{"formula": "CrTaB2", "sg": "Amm2, #38", "xc": "r²SCAN", "density of states at the Fermi energy including spin-orbit interaction [per eV per atom]": 0.51, "E_coh (SOC) [eV/atom]": 6.42}